Computed values

crystal  case  functional  remark  minimum H-N distance from the solute [Å]  atoms-in-molecules (AIM) charge of the H solute atom [e]  site volume of the H solute from Voronoi tessellation [Å^3]
interfacial H in the Rh(111)/Si₃N₄(0001) coincidence interface (beta polymorph of Si₃N₄)  most stable site, one solute atom per 1.56 nm², matched at 25:3 surface cells, rotated by 30°, Si3N4 strained by 2% and 2%  DFT-r2SCAN  an idealized interface, with no sites tried inside the Si3N4  1.03  0.36  9.1